{"compound": "Ir4CoRu4", "space_group": "Imm2, #44", "method": "PBEsol+DMFT", "maximum long-time d-shell magnetic moment in the paramagnetic phase [Bohr magnetons]": 0.297, "maximum equal-time d-shell moment [Bohr magnetons]": 1.569, "quasi-particle mass in units of the bare band mass": 1.204}
{"compound": "Ba2SiSe5", "space_group": "Cm", "method": "HSE06", "calculated electronic band gap [eV]": 1.76}
{"compound": "cinnabar cadmium telluride", "space_group": "P3_121, #152", "system": "Ni_Cd center, x_Ni = 16.7%", "method": "PBEsol", "c [Å]": 9.962, "mean dopant-site bond length (CN = 4) [Å]": 2.531, "relative change in volume per atom [%]": -6.261}
{"compound": "NbRuRhAl", "system": "thin (110)-oriented layer, ~8 Å thick", "method": "LDA", "electron work function [eV]": 4.67}
{"compound": "MgLa4Zn", "space_group": "P4/mmm, #123", "system": "Ca_Mg center, 1 of 4 replaced", "method": "rev-vdW-DF2", "remark": "doubtful: it relaxed to a cell whose proportions differ from the given one's by over 8%", "substitutional energy [eV]": 0.46}
{"compound": "Sr2RhAgN", "space_group": "P4/mmm, #123", "method": "LDA", "bulk modulus [GPa]": 87}
{"compound": "zirconium carbosulfide MAX phase", "method": "PET-MAD-S 1.6 (machine-learned potential)", "formation energy [eV/atom]": -1.60}
{"compound": "Rb2PdAgF6", "space_group": "I4/mmm, #139", "system": "Ag_i^{0} center, 30-atom cell, chemical potentials of the pure elements", "method": "r2SCAN", "remark": "doubtful: it includes the strain energy of another functional's geometry", "E_f [eV]": 2.13}
{"compound": "SiC", "space_group": "Imm2", "method": "r2SCAN", "density of states within about 0.4 eV of the Fermi energy [states/eV per atom]": 0.196}
{"compound": "Hf3NbMn8", "space_group": "P3m1", "system": "Ti substituting for Hf (next to 1 Hf, 12 Mn and 3 Nb), 1 in 9", "method": "PBEsol", "density of states within about 0.4 eV of the Fermi energy [states/eV per atom]": 1.335, "spin polarisation of the electronic states near the Fermi level [%]": 5.39, "maximum atom-resolved spin moment [Bohr magnetons]": 0.526}
{"compound": "Ir4CuAl5 (110) surface", "space_group": "P4/mmm, #123", "system": "t_film = 6.3 Å", "method": "SOGGA", "density of states within about 0.2 eV of the Fermi energy [states/eV per atom]": 0.506}
{"compound": "Mg2Sc2RhAg3", "space_group": "I4/mmm", "method": "r2SCAN", "formation energy [eV/atom]": -0.40}